Simulation summary

Crystal	Space group	Method	Result
tetragonal V2MoRh	P4/mmm	DFT (r2SCAN)	unscreened plasma energy of free electrons 4.30 eV; lowest plasmon 10.96 eV; plasmonic quality −ε1/ε2 at 633 nm 0.24; sunlight absorbed by an opaque piece 33 %; daylight through a 10 nm film 13 %; width of hyperbolic range 0.00 eV
hexagonal SrAu2Zn3	P6/mmm	DFT (r2SCAN)	unscreened plasma energy of free electrons 6.56 eV; least unscreened plasma energy over polarisations 5.57 eV; lowest plasmon 8.87 eV; plasmonic quality −ε1/ε2 at 633 nm 1.2; sunlight absorbed by an opaque piece 23 %; daylight through a 10 nm film 36 %
orthorhombic La2HfCo	Pnma	DFT (r2SCAN)	unscreened plasma energy of free electrons 1.97 eV; least unscreened plasma energy over polarisations 1.81 eV; lowest plasmon 11.20 eV; plasmonic quality −ε1/ε2 at 633 nm 0.26; sunlight absorbed by an opaque piece 36 %; daylight through a 10 nm film 19 %
hexagonal Y3Pd2Sn3	P-62m	DFT (r2SCAN)	unscreened plasma energy of free electrons 4.22 eV; least unscreened plasma energy over polarisations 3.24 eV; lowest plasmon 14.14 eV; plasmonic quality −ε1/ε2 at 633 nm 0.21; sunlight absorbed by an opaque piece 39 %; daylight through a 10 nm film 30 %
hexagonal Ni6RhIr	P-6m2	DFT (r2SCAN)	unscreened plasma energy of free electrons 5.12 eV; least unscreened plasma energy over polarisations 4.95 eV; plasmonic quality −ε1/ε2 at 633 nm 0.51; sunlight absorbed by an opaque piece 29 %; daylight through a 10 nm film 15 %; width of hyperbolic range 0.00 eV
tetragonal LaNi2SbAs	P4/nmm	DFT (r2SCAN)	unscreened plasma energy of free electrons 3.61 eV; least unscreened plasma energy over polarisations 2.44 eV; lowest plasmon 15.63 eV; sunlight absorbed by an opaque piece 47 %; daylight through a 10 nm film 29 %; width of hyperbolic range 0.00 eV
hexagonal BaLaNi4Si2	P-6m2	DFT (r2SCAN)	unscreened plasma energy of free electrons 4.96 eV; least unscreened plasma energy over polarisations 1.84 eV; lowest plasmon 11.91 eV; plasmonic quality −ε1/ε2 at 633 nm 0.19; sunlight absorbed by an opaque piece 43 %; daylight through a 10 nm film 36 %
hexagonal La2PdAl3	P63/mmc	DFT (r2SCAN)	unscreened plasma energy of free electrons 3.43 eV; least unscreened plasma energy over polarisations 3.11 eV; lowest plasmon 12.55 eV; plasmonic quality −ε1/ε2 at 633 nm 0.09; sunlight absorbed by an opaque piece 38 %; daylight through a 10 nm film 19 %